When InAlO3 (space group R32) is calculated with MACE-MPA-0+D3(BJ) (machine-learned potential), the Hill shear modulus is 89.65 GPa, the Young's modulus (Voigt–Reuss–Hill average) is 233.1 GPa, the c<sub>11</sub> is 345.8 GPa, the c<sub>12</sub> is 163.9 GPa, the c<sub>13</sub> is 116.6 GPa and the c<sub>33</sub> is 283.3 GPa.